MgMnTe₂ (#115) was studied in HSE06, where its volume equals 33 Å³ per atom.